We ran r²SCAN on W$_5$VNb$_4$ (space group P4/mmm) and found that its width of the hyperbolic frequency range is 0.00 eV and its avg. Im ε$_{inter}$ for λ from 800 to 2500 nm is 28.
When IrFe$_6$Si (space group P4/mmm) is calculated with r²SCAN, the width of the hyperbolic frequency range is 0.00 eV and the avg. Im ε$_{inter}$ for λ from 800 to 2500 nm is 41.
We ran r²SCAN on Y2Pt5Zn5 (space group Pmmm) and found that its width of the hyperbolic frequency range is 0.00 eV and its avg. Im ε$_{inter}$ for λ from 800 to 2500 nm is 39.
When Ag$_8$Y (space group I4/mmm) is calculated with r²SCAN, the width of the hyperbolic frequency range is 0.00 eV and the avg. Im ε$_{inter}$ for λ from 800 to 2500 nm is 47.
When platinum ditelluride (PtTe$_2$) (space group R-3m) is calculated with r2SCAN+rVV10, the width of the hyperbolic frequency range is 0.00 eV and the avg. Im ε$_{inter}$ for λ from 800 to 2500 nm is 15.
We ran r²SCAN on alpha-Zr (space group P63/mmc) and found that its width of the hyperbolic frequency range is 0.00 eV and its avg. Im ε$_{inter}$ for λ from 800 to 2500 nm is 45.
We ran r²SCAN on BiIn$_3$Pd$_4$Ba$_2$ (space group P-4m2) and found that its width of the hyperbolic frequency range is 0.00 eV and its avg. Im ε$_{inter}$ for λ from 800 to 2500 nm is 40.
We ran r2SCAN+rVV10 on SrK$_8$Te$_6$ (space group I-42m) and found that its width of the hyperbolic frequency range is 1.50 eV and its avg. Im ε$_{inter}$ for λ from 800 to 2500 nm is 0.27.
When Zn$_{11}$PdHf (space group C2/m) is calculated with r²SCAN, the width of the hyperbolic frequency range is 0.00 eV and the avg. Im ε$_{inter}$ for λ from 800 to 2500 nm is 48.
We ran r²SCAN on SnIn$_2$ (space group C2/m) and found that its width of the hyperbolic frequency range is 0.00 eV and its avg. Im ε$_{inter}$ for λ from 800 to 2500 nm is 74.
When Al$_4$Ca$_2$Sr (space group Immm) is calculated with r²SCAN, the width of the hyperbolic frequency range is 0.19 eV and the avg. Im ε$_{inter}$ for λ from 800 to 2500 nm is 17.
We ran r²SCAN on PtPdSrGe$_2$ (space group I-4m2) and found that its width of the hyperbolic frequency range is 0.00 eV and its avg. Im ε$_{inter}$ for λ from 800 to 2500 nm is 23.
When RhRuV$_6$ (space group Cmmm) is calculated with r²SCAN, the width of the hyperbolic frequency range is 0.00 eV and the avg. Im ε$_{inter}$ for λ from 800 to 2500 nm is 65.
We ran r²SCAN on ZnAu$_4$Sc$_3$ (space group P4/mmm) and found that its width of the hyperbolic frequency range is 0.00 eV and its avg. Im ε$_{inter}$ for λ from 800 to 2500 nm is 29.
We ran r²SCAN on SnGa$_2$In (space group Cmcm) and found that its width of the hyperbolic frequency range is 0.00 eV and its avg. Im ε$_{inter}$ for λ from 800 to 2500 nm is 103.
When Mg3Ni4Al (space group P4/mmm) is calculated with r²SCAN, the width of the hyperbolic frequency range is 0.00 eV and the avg. Im ε$_{inter}$ for λ from 800 to 2500 nm is 28.
When Ga$_2$CuMg$_3$ (space group Ibam) is calculated with r²SCAN, the width of the hyperbolic frequency range is 0.00 eV and the avg. Im ε$_{inter}$ for λ from 800 to 2500 nm is 34.
We ran r²SCAN on Zr3Co (space group Pnma) and found that its width of the hyperbolic frequency range is 0.00 eV and its avg. Im ε$_{inter}$ for λ from 800 to 2500 nm is 54.
We ran r²SCAN on AlHfY$_2$N (space group P4/mmm) and found that its width of the hyperbolic frequency range is 0.00 eV and its avg. Im ε$_{inter}$ for λ from 800 to 2500 nm is 7.6.
We ran r²SCAN on ZnCu$_5$ (space group P-62m) and found that its width of the hyperbolic frequency range is 0.00 eV and its avg. Im ε$_{inter}$ for λ from 800 to 2500 nm is 12.
When V2NiRh (space group P4/mmm) is calculated with r²SCAN, the width of the hyperbolic frequency range is 0.00 eV and the avg. Im ε$_{inter}$ for λ from 800 to 2500 nm is 40.
We ran r²SCAN on Sn$_3$Ir$_4$Ba$_2$Sb (space group P-4m2) and found that its width of the hyperbolic frequency range is 0.00 eV and its avg. Im ε$_{inter}$ for λ from 800 to 2500 nm is 38.
When MoW$_2$Nb$_6$ (space group C2/m) is calculated with r²SCAN, the width of the hyperbolic frequency range is 0.00 eV and the avg. Im ε$_{inter}$ for λ from 800 to 2500 nm is 31.
We ran r²SCAN on TlPdLa (space group P-62m) and found that its width of the hyperbolic frequency range is 0.00 eV and its avg. Im ε$_{inter}$ for λ from 800 to 2500 nm is 32.
When AlFePt$_2$ (space group P4/mmm) is calculated with r²SCAN, the width of the hyperbolic frequency range is 0.00 eV and the avg. Im ε$_{inter}$ for λ from 800 to 2500 nm is 42.
We ran r²SCAN on Y$_4$AsPSe$_2$ (space group P2/m) and found that its width of the hyperbolic frequency range is 0.00 eV and its avg. Im ε$_{inter}$ for λ from 800 to 2500 nm is 3.7.
When CoAsTe (space group Pmn2$_1$) is calculated with r²SCAN, the width of the hyperbolic frequency range is 0.02 eV and the avg. Im ε$_{inter}$ for λ from 800 to 2500 nm is 7.6.
When Al$_2$PtPd$_2$ (space group Cmc2$_1$) is calculated with r²SCAN, the width of the hyperbolic frequency range is 0.00 eV and the avg. Im ε$_{inter}$ for λ from 800 to 2500 nm is 36.
We ran r²SCAN on LaPdZn2In (space group Imm2) and found that its width of the hyperbolic frequency range is 0.00 eV and its avg. Im ε$_{inter}$ for λ from 800 to 2500 nm is 39.
We ran r²SCAN on Ni5AlB2 (space group Immm) and found that its width of the hyperbolic frequency range is 0.00 eV and its avg. Im ε$_{inter}$ for λ from 800 to 2500 nm is 43.
When TaNb6Ir (space group Cmmm) is calculated with r²SCAN, the width of the hyperbolic frequency range is 0.00 eV and the avg. Im ε$_{inter}$ for λ from 800 to 2500 nm is 59.
We ran r²SCAN on Ga$_3$Zn$_5$Y$_2$ (space group P-4m2) and found that its width of the hyperbolic frequency range is 0.00 eV and its avg. Im ε$_{inter}$ for λ from 800 to 2500 nm is 28.